First-principles data

Compound & Space group & Case & Theory & Result & measured \\
\hline
CaGeO₃ (calcium metagermanate) & R3̄, rhombohedral & - & DFT (r2SCAN) & elastic shear modulus 71 GPa; Young's modulus E 185 GPa & CaGeO3 (perovskite, Pnma): shear modulus = 109 GPa (isotropic aggregate value) \\
Rh1 Sc1 Se3 & R3c, rhombohedral & - & hybrid DFT (HSE06) & calculated min. direct gap 0.86 eV & - \\
B2 Be1 N4 Si1 & Pmn2₁, orthorhombic & - & hybrid DFT (HSE06) & magnetic moment per atom 0.00 μB/atom & - \\
LaZn2 & Imma & - & anisotropic Eliashberg theory in r²SCAN & superconducting transition temperature from anisotropic Eliashberg theory with the r2SCAN functional 6.2 K & - \\
B1 C2 Si1 & F4̄3m, cubic & - & DFT (r2SCAN) & mean atomic volume 15.2 Å³ per atom & - \\
Ag3 Au1 Sb4 Te4 & Pc, monoclinic & temperature: 300 & r²SCAN+rVV10 & lattice contribution to the c-axis thermal conductivity at 300 K from Boltzmann transport theory at the r2SCAN level 1.56 W m-1 K-1 & - \\
Co1 Pt2 & I4/mmm, tetragonal & - & DFT (r2SCAN) & mass density 17.73 g/cc; energy relative to competing phases -10 meV/atom; cohesive energy Ec 5.52 eV atom⁻¹; density of states at the Fermi energy 0.63 per eV per atom & - \\
Al1 Ga1 N2 & Pna2₁, orthorhombic & - & a photodiode's simulation (drift-diffusion, with HSE06's gap and AMSET on r²SCAN's bands) & photodiode 3 dB bandwidth 22.84 GHz; η × f_3dB 22.84 GHz; saturation current density J_sat 1637.2 A/cm²; QE (λ = 248 nm) 100 % & - \\
F4 K1 Mo1 & P2₁/c, monoclinic & - & DFT (r2SCAN) & mean atomic volume 15.7 Å³ per atom & - \\
Sb2 Sc3 Te1 & P6₃/mmc, hexagonal & spin-orbit: if heavy & the Boltzmann equation for a metal (r²SCAN, scaled by Ziman's formula, with PBEsol's spin-orbit correction) & electrical resistivity due to phonon scattering at 77 K in the Ziman approximation, using r2SCAN with any correction for spin-orbit interaction 3.89 μΩ-cm & - \\
Mg2 O8 V2 Zn1 & Cmce, orthorhombic & - & hybrid DFT (HSE06) & calculated VBM–CBM gap 4.91 eV & - \\
Si3 Sn1 & I4̄2d, tetragonal & temperature: 300 & Boltzmann equation in PET-MAD, on a structure that the potential relaxed and DFT didn't & average lattice thermal conductivity at 300 K from the Boltzmann transport equation with a machine-learned potential 40.30 W m-1 K-1; lattice thermal conductivity (LTC) along the highest-LTC direction, MLFF-based BTE, 300 K 41.42 W m-1 K-1; MLIP-BTE phonon thermal conductivity at 300 K, minimised over all directions 38.06 W m-1 K-1; κL,max/κL,min at 300 K (MLIP, BTE) 1.09; MLIP-BTE average κ_lat at 300 K with no isotope scattering 42.80 W m-1 K-1; MLIP-BTE average phonon linewidth normalized by frequency at 300 K 0.42 % & - \\
CdRh2Se4 & Fd-3m & temperature: 300, grain: 50 & hybrid DFT (HSE06) & BTE-calculated κ_latt in the direction of easiest heat flow at 300 K (DFT-HSE06) 12.50 W m-1 K-1; direction-averaged LTC in the isotopically pure limit at 300 K (phonon BTE at the HSE06 level) 12.69 W m-1 K-1; fractional four-phonon scattering rate Γ4/Γ_tot of heat-carrying phonons at 300 K from the HSE06 Boltzmann transport equation (BTE) 4.7 %; thermal-conductivity-weighted median phonon mean free path at 300 K from HSE06 BTE calculations 169.4 nm; HSE06 lattice thermal conductivity in the a direction at 300 K from the phonon BTE 12.50 W m-1 K-1; κ_lat along the b axis at 300 K from the phonon Boltzmann equation in HSE06 12.50 W m-1 K-1 & - \\
As1 Ge2 Se2 & R3̄m, rhombohedral & - & r²SCAN+rVV10 & magnetic moment per atom 0.00 μB/atom & - \\
CsRb3Ba4Fe2Nb6O24 & R3m & - & r²SCAN+U & calculated VBM–CBM gap 2.42 eV & - \\
GdAu3O6 & P-3 & - & hybrid DFT (HSE06) & calculated VBM–CBM gap 3.27 eV & - \\